First-principles data

DFT-r2SCAN run on zinc-blende GaAs (F-43m), Cu on Ga's site next to S on As's site, in its lowest form at each charge finished: relaxation volume of the defect with charge 0 = -10.0 Å³, (dE_f/dε_∥)_min over orientations, (001) biaxial strain, tension positive, q = 0 = 44 meV/%, maximum dE_f/dε over defect orientations for biaxial tensile strain in the (001) plane, charge state 0 = 67 meV/%, strain derivative of the defect formation energy for uniaxial stress along [110] (tensile strain positive), charge state 0, minimum over defect orientations = 13 meV/%, rate of change of the formation energy with uniaxial-stress tensile strain along [110], q = 0, highest value over orientations = 53 meV/%
DFT-HSE06 run on monoclinic ZrO2, N-Mg pair (NO–MgZr), charge-state-specific ground-state geometry (remark: not checked against measurements) finished: relaxation volume of the defect with charge 0 = 0.1 Å³
DD-r2SCAN run on diamond cubic Si (Fd-3m, No. 227), S-Ga pair (SSi–GaSi), charge-state-specific ground-state geometry finished: relaxation volume ΔV_rel of the +1 charge state, Fermi energy at the valence band edge = 2.5 Å³, relaxation volume of the defect with charge +1, electron chemical potential at the CBM = -0.2 Å³, dΔE_f/dε for (001) in-plane biaxial strain (positive in tension), q = +1, εF = 0 at the VBM = -20 meV/%, rate of change of the formation energy with uniaxial-stress tensile strain along [110], q = +1, Fermi energy at the valence band edge, lowest value over orientations = -12 meV/%, max ∂E_form/∂ε for [110] uniaxial stress, tension positive, maximum taken over orientations, charge state q = +1, εF = VBM = -7 meV/%
DFT-HSE06 run on bixbyite Y2O3, substitutional Bi impurity at the Y site (BiY), charge-state-specific ground-state geometry (remark: not checked against measurements) finished: relaxation volume ΔV_rel of the -2 charge state, Fermi energy at the valence band edge = 16.8 Å³, relaxation volume of the defect with charge -2, electron chemical potential at the CBM = 7.5 Å³, minimum dE_f/dε over defect orientations for biaxial tensile strain in the (001) plane, q = -2, EF at the VBM = -167 meV/%, largest (most positive) strain derivative of the formation energy among defect orientations, (001) biaxial tension, charge state -2, Fermi level at the valence band maximum = -155 meV/%, rate of change of the formation energy with uniaxial-stress tensile strain along [110], q = -2, Fermi energy at the valence band edge, lowest value over orientations = -80 meV/%, max ∂E_form/∂ε for [110] uniaxial stress, tension positive, maximum taken over orientations, charge state q = -2, εF = VBM = -45 meV/%
r2SCAN (VASP) run on cubic Ge (Fd-3m, No. 227), O_Ge at the (111) intrinsic stacking fault, in the q = 0 charge state finished: V_rel (far from the fault) = -12.6 Å³
DFT-r2SCAN run on monoclinic Al1 Au1 (P21/m, No. 11), N at a vacancy of Au near Au on Al's site, replacing one 2e Al atom whose nearest neighbor is Au at 2.61 Å, cell with β = 92° (remark: may depend on the cell's size) finished: ΔV_rel, 240-site supercell = 0.5 Å³, minimum interatomic distance between the defect atom and Al = 1.85 angstrom, QTAIM charge of the N defect atom = -2.55 e
DFT-r2SCAN run on monoclinic HfO2, Sc-C pair (ScHf–CO), charge-state-specific ground-state geometry (remark: the spin is unsure; not checked against measurements) finished: relaxation volume ΔV_rel of the +1 charge state, Fermi energy at the valence band edge = 0.2 Å³, relaxation volume of the defect with charge +1, electron chemical potential at the CBM = 1.1 Å³
DFT-HSE06 run on zinc blende ZnSe, substitutional Pb impurity at the Zn site (PbZn), charge-state-specific ground-state geometry (remark: not checked against measurements) finished: relaxation volume ΔV_rel of the +2 charge state, Fermi energy at the valence band edge = 24.8 Å³, relaxation volume of the defect with charge +2, electron chemical potential at the CBM = 47.9 Å³, dΔE_f/dε for (001) in-plane biaxial strain (positive in tension), q = +2, εF = 0 at the VBM = -82 meV/%, strain derivative of the defect formation energy under uniaxial tension along [110], charge state +2, Fermi level at the VBM = -41 meV/%
DFT-HSE06 run on wurtzite ZnO, Si-N pair (SiZn–NO), charge-state-specific ground-state geometry (remark: not checked against measurements) finished: relaxation volume ΔV_rel of the +1 charge state, Fermi energy at the valence band edge = -3.4 Å³, relaxation volume of the defect with charge +1, electron chemical potential at the CBM = -0.8 Å³, dΔE_f/dε for (001) in-plane biaxial strain (positive in tension), q = +1, εF = 0 at the VBM = 26 meV/%, rate of change of the formation energy with uniaxial-stress tensile strain along [100], q = +1, Fermi energy at the valence band edge, lowest value over orientations = 7 meV/%, max ∂E_form/∂ε for [100] uniaxial stress, tension positive, maximum taken over orientations, charge state q = +1, εF = VBM = 8 meV/%
DFT-PBEsol run on zinc-blende ZnS (F-43m), Cd on Zn's site next to a vacancy of Zn, in the lowest form on its migration path (remark: a rival form or path lies close; not checked against measurements) finished: relaxation volume ΔV_rel of the -2 charge state, Fermi energy at the valence band edge = -2.2 Å³, relaxation volume of the defect with charge -2, electron chemical potential at the CBM = -19.7 Å³
DFT-HSE06 run on hexagonal La2O3 (P-3m1, No. 164), O-Zr pair (O_i–Zr_La), charge-state-specific ground-state geometry (remark: not checked against measurements) finished: relaxation volume ΔV_rel of the +1 charge state, Fermi energy at the valence band edge = 3.7 Å³, relaxation volume of the defect with charge +1, electron chemical potential at the CBM = 4.6 Å³, dΔE_f/dε for (001) in-plane biaxial strain (positive in tension), q = +1, εF = 0 at the VBM = 50 meV/%, rate of change of the formation energy with uniaxial-stress tensile strain along [100], q = +1, Fermi energy at the valence band edge, lowest value over orientations = -35 meV/%, max ∂E_form/∂ε for [100] uniaxial stress, tension positive, maximum taken over orientations, charge state q = +1, εF = VBM = 69 meV/%
DFT-r2SCAN run on hexagonal Al1 C1 Ta2 (P63/mmc, No. 194), bound N–vacancy pair, with the vacancy on the C site,, N adjacent to 6 Ta (remark: rough, from a coarse k-mesh) finished: relaxation volume ΔV_rel = -2.5 Å³
DFT-PBEsol run on C-type Sc2O3, vacancy-Ca pair (VSc–CaSc), most stable configuration on the diffusion path (remark: the pair may not be bound; a rival form or path lies close; not checked against measurements) finished: relaxation volume ΔV_rel of the -4 charge state, Fermi energy at the valence band edge = 19.3 Å³, relaxation volume of the defect with charge -4, electron chemical potential at the CBM = 15.4 Å³
DFT-r2SCAN run on cubic Pd (Fm-3m, No. 225), Br diffusing interstitially, Br adjacent to 6 Pd at the highest saddle of the three-dimensional diffusion path, with host Pd shifted out of lattice positions (remark: run without spin, though r2SCAN would give the crystal moments; rough, from a coarse k-mesh) finished: relaxation volume ΔV_rel = 32.2 Å³
DFT-r2SCAN run on β-Si3N4, Ti-B pair (TiSi–BSi), charge-state-specific ground-state geometry (remark: the pair may not be bound; not checked against measurements) finished: relaxation volume ΔV_rel of the -2 charge state, Fermi energy at the valence band edge = 2.8 Å³, relaxation volume of the defect with charge -2, electron chemical potential at the CBM = -1.8 Å³
DFT-HSE06 run on 2H-AlN, Hf-Ge pair (HfAl–GeAl), charge-state-specific ground-state geometry (remark: not checked against measurements) finished: relaxation volume of the defect with charge 0 = 14.5 Å³, slope of the defect formation energy versus biaxial strain in the (001) plane (tensile positive) for charge state 0 = -239 meV/%, strain derivative of the defect formation energy for uniaxial stress along [100] (tensile strain positive), charge state 0, minimum over defect orientations = -99 meV/%, rate of change of the formation energy with uniaxial-stress tensile strain along [100], q = 0, highest value over orientations = -78 meV/%